Calculated properties

Crystal & Case & Theory & Remark & Result \\
\hline
2H-stacked MoSe$_{2}$ (P63/mmc) in which germanium substitutes for 2.08% of the selenium atoms (impurity density 6.7×10²⁰ cm⁻³) & bulk layered structure, periodically repeated neutral impurities, r2SCAN+rVV10 lattice of the pure host, spin-orbit coupling not included & LAK on r²SCAN+rVV10 geometries & not checked against measurements & normalized valence-band group velocity (to the undoped band), corrected for dopant-superlattice folding, at the one-hole-per-dopant level 0.78; unfolded VB spectral weight retention at the one-hole-per-dopant level 69 %; percentage of valence-band character on Ge at the hole Fermi level for one hole per dopant 2.2 %; original-atom share of the valence band before doping at the one-hole-per-dopant level 0.5 % \\
3C-SiC (F-43m) with V on 3.12% of the Si sites (1.5×10²¹ cm⁻³) & periodic array of neutral dopants, at the undoped r2SCAN lattice, site symmetry -42m, no spin-orbit coupling & TASK on r²SCAN geometries & not checked against measurements; another form is close in energy, and other methods may prefer it & conduction band velocity renormalization v/v$_{undoped}$ at the nominal Fermi level for one electron per dopant (corrected for Brillouin-zone folding) 0.80; unfolded conduction band (CB) weight at the Fermi level for an electron density equal to the dopant density 72 %; site-projected CB weight on V (at the filling level for 1 electron/dopant) 29 %; projection of the pristine host conduction band onto the atom the dopant replaces, at the Fermi energy assuming one electron per dopant 2.3 % \\
rutile GeO$_{2}$ (P42/mnm) doped with Ta on 4.17% of the Ge sites (1.5×10²¹ cm⁻³) & neutral dopants in a periodic supercell, undoped r2SCAN lattice parameters, without SOC & HSE06 on r²SCAN geometries & not checked against measurements & conduction band velocity renormalization v/v$_{undoped}$ at the nominal Fermi level for one electron per dopant (corrected for Brillouin-zone folding) 0.94; unfolded conduction band (CB) weight at the Fermi level for an electron density equal to the dopant density 95 %; site-projected CB weight on Ta (at the filling level for 1 electron/dopant) 0.6 %; projection of the pristine host conduction band onto the atom the dopant replaces, at the Fermi energy assuming one electron per dopant 2.4 % \\
Si$_{3}$Ge in the P-4m2 structure with 2.08% substitution of Si by Tl (7.5×10²⁰ cm⁻³) & ordered alloy, neutral dopants (periodic supercell), site neighbored by 2 Si and 2 Ge, pristine r2SCAN lattice, site symmetry mm2, spin-orbit coupling excluded & DFT-r2SCAN & not checked against measurements; another form is close in energy, and other methods may prefer it; the mass is rough, as the band is strongly mixed & band velocity renormalization v/v$_{undoped}$ at the Fermi surface (corrected for Brillouin-zone folding) 0.94 \\
InAs (F-43m) with Ga on 1.56% of the In sites (2.8×10²⁰ cm⁻³) & periodic array of neutral dopants, at the undoped r2SCAN+rVV10 lattice, no spin-orbit coupling & LAK on r²SCAN geometries & not checked against measurements & conduction band velocity renormalization v/v$_{undoped}$ at the nominal Fermi level for one electron per dopant (corrected for Brillouin-zone folding) 1; unfolded conduction band (CB) weight at the Fermi level for an electron density equal to the dopant density 99 %; site-projected CB weight on Ga (at the filling level for 1 electron/dopant) 1.9 %; projection of the pristine host conduction band onto the atom the dopant replaces, at the Fermi energy assuming one electron per dopant 0.9 % \\
GaN (P63mc) at a doping level of 2.7×10²¹ cm⁻³ (6.25% substitution of Ga by Sc) & neutral dopants in a periodic supercell, undoped r2SCAN lattice parameters, without SOC & TASK on r²SCAN geometries & not checked against measurements & conduction band velocity renormalization v/v$_{undoped}$ at the nominal Fermi level for one electron per dopant (corrected for Brillouin-zone folding) 0.96; unfolded conduction band (CB) weight at the Fermi level for an electron density equal to the dopant density 89 %; site-projected CB weight on Sc (at the filling level for 1 electron/dopant) 4.3 %; projection of the pristine host conduction band onto the atom the dopant replaces, at the Fermi energy assuming one electron per dopant 2.3 % \\
SnO2 (P42/mnm) with Se on 1.04% of the O sites (5.7×10²⁰ cm⁻³) & periodic array of neutral dopants, at the undoped r2SCAN lattice, site symmetry m, no spin-orbit coupling & TASK on r²SCAN geometries & not checked against measurements; another form is close in energy, and other methods may prefer it & conduction band velocity renormalization v/v$_{undoped}$ at the nominal Fermi level for one electron per dopant (corrected for Brillouin-zone folding) 0.99; unfolded conduction band (CB) weight at the Fermi level for an electron density equal to the dopant density 98 %; site-projected CB weight on Se (at the filling level for 1 electron/dopant) 0.9 %; projection of the pristine host conduction band onto the atom the dopant replaces, at the Fermi energy assuming one electron per dopant 0.5 % \\
tantalum-doped β-Ga$_{2}$O$_{3}$ (C2/m) at a doping level of 9.5×10²⁰ cm⁻³ (2.5% of the gallium sites) & neutral dopant in a periodic supercell, site coordinated by 6 O, undoped r2SCAN lattice parameters, C$_{s}$ site symmetry, without SOC & TASK on r²SCAN geometries & not checked against measurements & band velocity renormalization v/v$_{undoped}$ at the Fermi surface (corrected for Brillouin-zone folding) 0.95; fraction of spectral weight remaining in the unfolded band at the Fermi surface (FS) 89 %; fraction of the band's weight on tantalum at the Fermi surface 5.7 %; projected weight of the undoped band on the atom to be replaced, at the Fermi surface 1.3 % \\
InGaZnO$_{4}$ (space group R3m) doped with 1.4×10²¹ cm⁻³ B on 11.1% of the Ga sites & crystal with separate Ga and Zn layers, neutral dopants in a periodic supercell, undoped r2SCAN lattice parameters, C$_{s}$ site symmetry, without SOC & HSE06 on r²SCAN geometries & not checked against measurements; another form is close in energy, and other methods may prefer it & conduction band velocity renormalization v/v$_{undoped}$ at the nominal Fermi level for one electron per dopant (corrected for Brillouin-zone folding) 0.97; unfolded conduction band (CB) weight at the Fermi level for an electron density equal to the dopant density 89 %; site-projected CB weight on B (at the filling level for 1 electron/dopant) 0.8 %; projection of the pristine host conduction band onto the atom the dopant replaces, at the Fermi energy assuming one electron per dopant 1.8 % \\
P-site-doped BP (F-43m) with 6.7×10²⁰ S atoms per cm³ (1.56% of that sublattice) & neutral dopants in a periodic supercell, undoped r2SCAN lattice parameters, without SOC & TASK on r²SCAN geometries & not checked against measurements & band velocity renormalization v/v$_{undoped}$ at the Fermi surface (corrected for Brillouin-zone folding) 0.98; fraction of spectral weight remaining in the unfolded band at the Fermi surface (FS) 95 %; fraction of the band's weight on sulfur at the Fermi surface 3.1 %; projected weight of the undoped band on the atom to be replaced, at the Fermi surface 1.0 % \\
Nb-doped MgZnO$_{2}$ (Pmc2₁), 6.25% Nb_Mg, 1.3×10²¹ cm⁻³ & ordered alloy, neutral dopants in a periodic supercell, undoped r2SCAN lattice parameters, without SOC & HSE06 on r²SCAN geometries & not checked against measurements & band velocity renormalization v/v$_{undoped}$ at the Fermi surface (corrected for Brillouin-zone folding) 1.01; fraction of spectral weight remaining in the unfolded band at the Fermi surface (FS) 96 %; fraction of the band's weight on niobium at the Fermi surface 2.2 %; projected weight of the undoped band on the atom to be replaced, at the Fermi surface 0.6 % \\
anatase TiO$_{2}$:Ge (I41/amd) with Ge_Ti on 6.25% of Ti sites, 1.8×10²¹ cm⁻³ & neutral dopants in a periodic supercell, undoped r2SCAN lattice parameters, without SOC & DFT-r2SCAN & not checked against measurements & conduction band velocity renormalization v/v$_{undoped}$ at the nominal Fermi level for one electron per dopant (corrected for Brillouin-zone folding) 0.99; unfolded conduction band (CB) weight at the Fermi level for an electron density equal to the dopant density 89 %; site-projected CB weight on Ge (at the filling level for 1 electron/dopant) 0.0 %; projection of the pristine host conduction band onto the atom the dopant replaces, at the Fermi energy assuming one electron per dopant 6.0 % \\